First-principles data

1. potassium niobate in Pm-3m, no. 221, -1% biaxial strain in the (001) plane: CHGNet 0.3.0 (machine-learned potential) E(ε) − E(0) 3.357 meV/atom, ⟨σ_∥⟩ (tension positive) -4.105 GPa
2. α-silicon nitride, -1.6% uniaxial strain along [11-20]: GGA-PBE E(ε) − E(0) 2.953 meV/atom, longitudinal stress in uniaxial tension (+) or compression (−) -5.397 GPa